First-principles data

With PET-OMat-S (machine-learned potential), we obtain for Co3Li2MnO8 (space group R3m) (remark: without LO-TO splitting) a highest Γ-point phonon frequency of 635 cm^-1.

In experiments on ZnTe (zinc blende, F-43m), the band gap is 2.25 eV. Calculations on rock-salt ZnTe (space group Fm-3m) with HSE03 yield a calculated E_gap of 0.00 eV.